1. Sr3TeS2 in Immm: r2SCAN+rVV10 gap slope with pressure -55.3 meV/GPa, computed gap slope with log volume 2.56 eV, computed least direct gap slope with log volume 2.04 eV, hydrostatic bulk modulus 46.2 GPa
2. MgNa2Te4Th in P2/m: r2SCAN+rVV10 shifted to the HSE06 gap refractive index at 589 nm (perpendicular to the ab plane) 2.81, refractive index at 589 nm (along a) 3.10, refractive index at 589 nm (along b) 3.11
3. Fr2SnAs2 in Ibam: r2SCAN+rVV10 mean Bader basin volume (Fr) 46.9 Å³, mean Bader basin volume (Sn) 22.9 Å³, mean Bader basin volume (As) 43.1 Å³
4. Ga16La4Pt3 in P4/mmm: DFT-r2SCAN absorption of a small sphere in water (400 to 700 nm) 12 μm²/μm³, absorption of a small sphere in water (700 to 1350 nm) 3.6 μm²/μm³
5. CdCl4Co in C2/m: DFT-HSE06 computed band gap 4.4 eV
6. CoCs5O2Te in P4/mmm: r2SCAN+rVV10 electrons per atom (filled shells, Cs 5p) 5.9, band centre from the valence band top (filled shells, Cs 5p) -10.06 eV, electrons per atom (filled shells, Co 3d) 7.5, band centre from the valence band top (filled shells, Co 3d) -1.81 eV, electrons per atom (filled shells, O 2p) 5.3, band centre from the valence band top (filled shells, O 2p) -3.36 eV
7. Na2ZrSeS2 in C2/m: DFT-r2SCAN volume 22 Å³ per atom
8. Br2ClCsSr in P4/mbm: r2SCAN + spin-orbit coupling r2SCAN gap with the coupling 5.28 eV
9. CdCl6Ru in C2/m: r2SCAN+rVV10 shifted to the HSE06 gap computed onset above band gap 0.04 eV, onset of direct absorption at 10 per μm 2.96 eV, direct absorption at 589 nm 1.6 per μm, efficiency of an ideal solar cell 0.5 μm thick by direct absorption 11.0 %
10. Tl2PdBr2Cl2 in Cmmm: r2SCAN+rVV10 electron density of states mass 0.94 m_e, effective density of conduction states at 300 K 2.3e+19 per cm³, distance to the next conduction band 2.80 eV, hole mass 0.55 m_e, hole density of states mass 0.54 m_e, effective density of valence states at 300 K 1e+19 per cm³
11. Sc4Ga3 in R-3: DFT-r2SCAN (remark: metallic, and in good metals electrons carry most of the heat) bulk over shear modulus 1.98, longitudinal sound speed 5.30 km/s, transverse sound speed 2.91 km/s, mean sound speed 3.24 km/s, Debye temperature 359 K, minimum lattice thermal conductivity 0.85 W/(m K)
12. Au2CuMg8 in C2/m: DFT-r2SCAN width of hyperbolic range 0.00 eV, mean interband ε2 from 800 to 2500 nm 44
13. Ba2Ga7Zn in P-4m2: DFT-r2SCAN (remark: metallic, and in good metals electrons carry most of the heat) bulk over shear modulus 1.61, longitudinal sound speed 3.99 km/s, transverse sound speed 2.32 km/s, mean sound speed 2.58 km/s, Debye temperature 273 K, minimum lattice thermal conductivity 0.61 W/(m K)
14. Al4Pd2Zr3 in C2/m: DFT-r2SCAN electrons per atom (filled shells, Zr 4d) 3.1, band centre from the Fermi level (filled shells, Zr 4d) -2.02 eV, electrons per atom (filled shells, Pd 4d) 9.2, band centre from the Fermi level (filled shells, Pd 4d) -3.78 eV, electrons per atom (filled shells, Al 3p) 2.3, band centre from the Fermi level (filled shells, Al 3p) -2.79 eV
15. Li2CrO3 in C2/c: r2SCAN+U shifted to the HSE06 gap refractive index at long wavelengths 1.93, electronic permittivity 3.73, refractive index at 589 nm 1.98, birefringence at long wavelengths 0.199, birefringence at 589 nm 0.220, Abbe number 26
16. ZnNiTe3O8 in C2: r2SCAN+U electron density of states mass 3.9 m_e, effective density of conduction states at 300 K 1.9e+20 per cm³, distance to the next conduction band of its spin 0.03 eV, hole mass 10 m_e, hole density of states mass 7.3 m_e, effective density of valence states at 300 K 5e+20 per cm³
17. Ni3SiZr2 in R-3m: DFT-r2SCAN interband ε2 (3 eV) 16, interband ε2 (5 eV) 9.0
18. PPd8Sc2 in Immm: DFT-r2SCAN mean Bader basin volume (Sc) 9.9 Å³, mean Bader basin volume (Pd) 17.6 Å³, mean Bader basin volume (P) 12.4 Å³
19. PdRhSe4 in P2/m: r2SCAN+rVV10 plasma frequency 3.93 eV, rms Fermi velocity 6.75 ×10⁵ m/s, resistivity times mean free path 22.6 ×10⁻¹⁶ Ω m², lowest plasma frequency 3.13 eV, highest plasma frequency 4.55 eV, resistivity times mean free path along best axis 18.3 ×10⁻¹⁶ Ω m²
20. Ge7Si25 in P1: DFT-r2SCAN nearest neighbours (Si–Si) 2.35 Å, nearest neighbours (Ge–Si) 2.38 Å
21. CaCuF4 in Pnc2: r2SCAN+U field gradient Vzz (Ca) -3.46 ×10²¹ V/m², field gradient's asymmetry (Ca) 0.29, quadrupole coupling size (Ca) 3.42 MHz, highest NQR line (Ca) 0.726 MHz, field gradient Vzz (Cu) 24.8 ×10²¹ V/m², field gradient's asymmetry (Cu) 0.38
22. Br6CaIn2Sn in R3: r2SCAN+rVV10 shifted to the HSE06 gap refractive index at long wavelengths 2.11, electronic permittivity 4.46, refractive index at 589 nm 2.22, birefringence at long wavelengths 0.050, birefringence at 589 nm 0.055, Abbe number 13
23. Be2CoFeIr2Si2 in P-4m2: DFT-r2SCAN permittivity at 633 nm (ε1) 4.5, permittivity at 633 nm (ε2) 16
24. C10H14B2CdCl4N2O4 in P-1: r2SCAN+rVV10 hole mass (along a) 1.0 m_e, hole mass (at 4° from the normal to the ac plane) 26 m_e